Y2MgAu2 (space group P4/mbm) by r²SCAN -> resistivity times mean free path along worst axis 15.8 ×10⁻¹⁶ Ω m²
SrLa5Te8 (space group I-4) by r2SCAN+rVV10 -> resistivity times mean free path along worst axis 53.3 ×10⁻¹⁶ Ω m²
Ca9Ge3N2 (space group P-3m1) by r²SCAN -> resistivity times mean free path along worst axis 45.9 ×10⁻¹⁶ Ω m², spin polarisation of current -9 %
Fe3Se8 (space group R-3) by r²SCAN -> resistivity times mean free path along worst axis 44.5 ×10⁻¹⁶ Ω m², spin polarisation of current 28 %
V5Ga (space group Cmmm) by r²SCAN -> resistivity times mean free path along worst axis 31.2 ×10⁻¹⁶ Ω m²
Sr4Bi11 (space group P-1) by r2SCAN+rVV10 -> resistivity times mean free path along worst axis 52.8 ×10⁻¹⁶ Ω m²
Sc2ZrGaN (space group P4/mmm) by r²SCAN -> resistivity times mean free path along worst axis 17.0 ×10⁻¹⁶ Ω m²
Sc2CoPt (space group P4/mmm) by r²SCAN -> resistivity times mean free path along worst axis 15.5 ×10⁻¹⁶ Ω m², spin polarisation of current 53 %
Ba2Au3Ga4Bi (space group P-4m2) by r²SCAN -> resistivity times mean free path along worst axis 76.1 ×10⁻¹⁶ Ω m²
BaSbF (space group P21/m) by r2SCAN+rVV10 -> resistivity times mean free path along worst axis 636 ×10⁻¹⁶ Ω m²
CuZn5Ga (space group C2/c) by r²SCAN -> resistivity times mean free path along worst axis 18.1 ×10⁻¹⁶ Ω m²
Zr3PdZn2 (space group P4mm) by r²SCAN -> resistivity times mean free path along worst axis 35.0 ×10⁻¹⁶ Ω m²
Ti4Mn3Cu (space group P4/mmm) by r²SCAN -> resistivity times mean free path along worst axis 15.8 ×10⁻¹⁶ Ω m², spin polarisation of current -3 %
Fe2IrSi (space group P4mm) by r²SCAN -> resistivity times mean free path along worst axis 21.7 ×10⁻¹⁶ Ω m², spin polarisation of current 52 %
Sr3Pd2Al2 (space group Pbcm) by r²SCAN -> resistivity times mean free path along worst axis 69.3 ×10⁻¹⁶ Ω m²
CaScAu4Zn2 (space group R-3m) by r²SCAN -> resistivity times mean free path along worst axis 22.6 ×10⁻¹⁶ Ω m²
La3Ru2Si4 (space group C2/m) by r²SCAN -> resistivity times mean free path along worst axis 37.2 ×10⁻¹⁶ Ω m²
Fe6NiPt12 (space group R-3) by r²SCAN -> resistivity times mean free path along worst axis 15.7 ×10⁻¹⁶ Ω m², spin polarisation of current 76 %
YMnNiC2 (space group I-4m2) by r²SCAN -> resistivity times mean free path along worst axis 13.5 ×10⁻¹⁶ Ω m²
MoP (space group I41md) by r²SCAN -> resistivity times mean free path along worst axis 12.2 ×10⁻¹⁶ Ω m²
Tb2RhSi3 (space group P63/mmc) by r²SCAN -> resistivity times mean free path along worst axis 35.2 ×10⁻¹⁶ Ω m²
Y5Co2Te2 (space group Cmcm) by r2SCAN+rVV10 -> resistivity times mean free path along worst axis 53.1 ×10⁻¹⁶ Ω m², spin polarisation of current -9 %
VFeCoRu (space group Pmmm) by r²SCAN -> resistivity times mean free path along worst axis 15.3 ×10⁻¹⁶ Ω m², spin polarisation of current 32 %
BaPdPtAs2 (space group I4/mmm) by r²SCAN -> resistivity times mean free path along worst axis 66.2 ×10⁻¹⁶ Ω m²
BaZn3Al4 (space group P4/mmm) by r²SCAN -> resistivity times mean free path along worst axis 43.4 ×10⁻¹⁶ Ω m²
La6Zn3Al (space group P21/m) by r²SCAN -> resistivity times mean free path along worst axis 43.9 ×10⁻¹⁶ Ω m²
TbAl3 (space group R-3m) by r²SCAN -> resistivity times mean free path along worst axis 23.7 ×10⁻¹⁶ Ω m²
ZrNbGe (space group Pnma) by r²SCAN -> resistivity times mean free path along worst axis 31.0 ×10⁻¹⁶ Ω m²
Ni8BAs2 (space group C2/m) by r²SCAN -> resistivity times mean free path along worst axis 20.0 ×10⁻¹⁶ Ω m²
Hf2Fe3Ga4 (space group Fmmm) by r²SCAN -> resistivity times mean free path along worst axis 28.0 ×10⁻¹⁶ Ω m², spin polarisation of current 46 %
LaTc4Ge2 (space group Cmmm) by r²SCAN -> resistivity times mean free path along worst axis 75.3 ×10⁻¹⁶ Ω m²
Pd8Zn3As2 (space group Cmmm) by r²SCAN -> resistivity times mean free path along worst axis 27.5 ×10⁻¹⁶ Ω m²